Simulation summary

[r²SCAN] Al [Fm-3m, No. 225], Mn on one Al site paired with F displaced from the center of a second, vacant Al site, 108-site supercell (remark: not checked against measurements; may include binding to the vacancy beside F; may not be converged with the k-mesh; only an order of magnitude, with no vibrational entropy): log10 of the equilibrium pairing constant (the pairs' concentration over the product of the lone atoms', all per host atom, in dilute solution at 100 °C) = 1.6, log10 of the equilibrium pairing constant (the pairs' concentration over the product of the lone atoms', all per host atom, in dilute solution at 400 °C) = 1.3
[PBEsol on rescaled r²SCAN geometries] Cu [Fm-3m, No. 225], Zr_Cu-N_i pair, 108-site supercell (remark: not checked against measurements; only an order of magnitude, with no vibrational entropy): log10 of the equilibrium pairing constant (the pairs' concentration over the product of the lone atoms', all per host atom, in dilute solution at 100 °C) = 15.4, log10 of the equilibrium pairing constant (the pairs' concentration over the product of the lone atoms', all per host atom, in dilute solution at 400 °C) = 8.9